When hexagonal Ni3Pt (space group P6_3/mmc) is calculated with r²SCAN, the interband ε_2 at 0.5 eV is 90, the interband ε_2 at 0.75 eV is 50, the interband ε_2 at 1 eV is 38, the interband ε_2 at 1.25 eV is 41, the interband ε_2 at 1.5 eV is 37 and the interband ε_2 at 2 eV is 20.

When Pd8Cu2Al (space group C2/m) is calculated with r²SCAN, the interband ε_2 at 3 eV is 11 and the interband ε_2 at 5 eV is 5.4.